Crystal  Symmetry  Functional  Volume [Å³ per atom]
Sr2BiCl2  I4/mmm, No. 139  DFT-r2SCAN  32.6